First-principles data

Compound; Functional; Remark; Activation energy from the adsorbed reactant [eV]
elementary step SiBr₂CH₃* → CH₃* + SiBr₂* over Mo/Si-terminated MoSi₂(110) (tetragonal phase); optB88-vdW//rev-vdW-DF2; the same calculation in rev-vdW-DF2 missed its lab check; 1.59
reaction cyclo[CH(Si)CHCHCHCH]* → (Cp)* + Si* on Ni/Si-terminated NiSi(010) (axes b < a < c); optB88-vdW//rev-vdW-DF2; the same calculation in rev-vdW-DF2 missed its lab check; 0.46